Computed values

compound	symmetry	theory	average Bader volume of Ta [Å³]	average Bader volume of Ru [Å³]	average Bader volume of Rh [Å³]
Ta₄Ru₅Rh	C2/m	r²SCAN	12.8	17.0	17.0